Simulation summary

## BaSrBiBr (space group R-3m, no. 166)
rev-vdW-DF2 results
electron effective mass: 0.19 m0

## MgZn<sub>7</sub>S<sub>6</sub>Se<sub>2</sub> (space group P3m1, no. 156)
DFT-HSE06 results
electron effective mass: 0.19 m0